DFT results

formula & space group & system & functional & remark & result \\
\hline
GaAl3P4 & P-43m, #215 & zinc at an interstitial site (Zn_i), ordered alloy & DD-RSH-CAM & a further charge may be stable; a lower state may be missing; this method missed its lab check & maximum stable charge state, q_max 2 e \\
Ga3AlP4 & P-43m, #215 & antimony on the aluminum site (Sb_Al), ordered alloy & r²SCAN with HSE06 band edges & - & maximum stable charge state, q_max 2 e; minimum stable charge q_min 0.00 e \\